First-principles data

CoNb2P6O21 [P21/c, No. 14]
functional: r²SCAN+U
shear modulus G: 45 GPa
Young's modulus of elasticity: 97 GPa

Ba2O5S [C2/m, No. 12]
functional: r2SCAN meta-GGA
shear modulus G: 14 GPa
Young's modulus of elasticity: 37 GPa

CeNaSe2 [R-3m, No. 166]
functional: r²SCAN+rVV10
shear modulus G: 24 GPa
Young's modulus of elasticity: 60 GPa

Zn2GdBaGe2 [P63/mmc, No. 194]
functional: r2SCAN meta-GGA
shear modulus G: 45.4 GPa
Young's modulus of elasticity: 110 GPa